Calculated properties

With DD-PBE0, we obtain for F_O in amorphous In-Ga-Zn-O (In:Ga:Zn = 1:1:2) (nearest neighbors of the original O atom: In (2.04 Å), Zn (2.07 Å), Zn (2.10 Å), In (2.17 Å)) (remark: a learned potential made the glass; not checked against measurements; one site in one model) a reaction energy of filling the O vacancy (negative if favourable) (from ½F2, charge 0 when empty and +1 when filled, Fermi level at the conduction band minimum) of -3.61 eV.